Simulation summary

Q: What does r²SCAN+D4 give for MoTe6O6F30 [P-1]?
A: The lattice energy is 178.6 kJ/mol and the lattice energy without the dispersion term is 58.2 kJ/mol.

Q: What does r2SCAN meta-GGA give for V2Pt3 [I4/mmm]?
A: The density is 15.83 g/cm³, the energy above competing phases is 29 meV/atom, the cohesive energy is 5.89 eV/atom and the states at Fermi level is 0.65 per eV per atom.

Task: estimate the r2SCAN meta-GGA result for layered LiMoO2 [R-3m].
Answer: bulk modulus 181 GPa

Task: estimate the HSE06 hybrid DFT result for Ba24BiSc23O60 [Pm].
Answer: calculated band gap 3.6 eV

Q: What does r²SCAN+U+rVV10 give for Ni2SiO4 [Fd-3m]?
A: The density is 5.36 g/cm³ and the energy above competing phases is -17 meV/atom.
Experiment gives it a density of 5.35 g/cm³ (spinel, 298 K, X-ray).

Q: What does r2SCAN meta-GGA give for the (112) surface of Fe3Ni3Pt2 [Pmmm] (slab: large)?
A: The adsorption energy of S by r2SCAN is -2.09 eV.

Q: What does the study of a defect (r²SCAN, against HSE06's band edges) give for interstitial Na in Sr3Ga2O6 [I4/mmm]?
A: The defect's formation energy in mid-gap, under the growth that favours it is 1.03 eV and the interstitial's formation energy in mid-gap, from its element is 0.40 eV.

Q: What does r2SCAN meta-GGA give for the (10-10) face of Zr3Ti2Al3 [P6_3/mcm]?
A: The surface energy is 1.8 J/m2.

Task: estimate the r2SCAN meta-GGA result for SrCu5Al7 [Imm2].
Answer: net magnetic moment 0.0 μB/atom

Task: estimate the r2SCAN meta-GGA result for a dilute Bi solute in Ta2SiC [P63/mmc].
Answer: heat of solution of Bi 2.48 eV, heat of solution of Bi at saturation 2.48 eV and change of volume by one atom of Bi 10.3 Å³

Task: estimate the RPBE result for CdZnTe2 [I-42d] (compare: elements).
Answer: volume in RPBE 34.11 Å³ per atom and formation energy in RPBE -0.496 eV per atom

Q: What does r²SCAN+rVV10 give for La3HfO [Pm-3m]?
A: The formation energy is -1.1 eV/atom.

Q: What does QSGW with the vertex give for zinc blende GaN [F-43m]?
A: The band gap by QSGW with the vertex is 3.74 eV and the least direct gap by QSGW with the vertex is 3.74 eV.
Measurements on GaN (F-43m) find a band gap of 3.3 eV (zincblende, 0 K) and a band gap of 3.3 eV (zincblende, extrapolated to 0 K).

Q: What does HSE06 hybrid DFT give for ilmenite TiSnO3?
A: The calculated least direct gap is 2.65 eV.

Task: estimate the r2SCAN meta-GGA result for B_{i} in LiTaO2 [P6_3/mmc] (remark: with one O atom pushed out of its site).
Answer: binding energy of one added B atom -4.71 eV and volume that one added B atom takes up 18.0 Å³

Q: What does r²SCAN+rVV10 give for BaY2ZnO5 [Pnma]?
A: The shear modulus is 70 GPa and the Young's modulus is 181 GPa.